{"compound": "OsRuRe", "space_group": "Cmcm, orthorhombic", "method": "DFT (r2SCAN)", "depth of absorption at 30.4 nm by TDDFT [nm]": 23.9, "depth of absorption at 58.4 nm by TDDFT [nm]": 3.7, "reflectance at 30.4 nm by TDDFT [%]": 0.85, "reflectance at 58.4 nm by TDDFT [%]": 42.4}